DFT results

compound & symmetry & case & functional & S adsorption energy (r2SCAN) [eV] \\
\hline
orthorhombic CrCo6Ga5 & Cmmm, no. 65 & (100) face, slab: large & r2SCAN & -2.31 \\
trigonal Mn4FeGe3 & P-31m, no. 162 & (10-12) face, slab: large & r2SCAN & -1.73 \\
rhombohedral Mg2Ni3P & R-3m, no. 166 & (01-12) face, slab: large & r2SCAN & -2.93 \\
HfTiCu & P4/nmm & (103) surface, slab: large & r2SCAN & -3.69 \\
orthorhombic HoRhZn & Pnma, no. 62 & (100) face, slab: large & r2SCAN & -2.393 \\
cubic Cu & Fm-3m, no. 225 & (111) face & r2SCAN & -1.236 \\
BaPd2Au3 & P6/mmm & (10-10) surface, slab: large & r2SCAN & -1.62 \\
tetragonal TiMn2Al5 & I4/mmm, no. 139 & (100) face, slab: large & r2SCAN & -2.53 \\
orthorhombic LiV2N3 & Cmcm, no. 63 & (010) face, slab: large & r2SCAN & -0.59 \\
hexagonal TiCoGe & P-62m, no. 189 & (20-21) face, slab: large & r2SCAN & -2.73 \\
tetragonal Fe3B & I-4, no. 82 & (101) face, slab: large & r2SCAN & -2.90 \\
YMgCu4 & F-43m & - & r2SCAN & -3.25 \\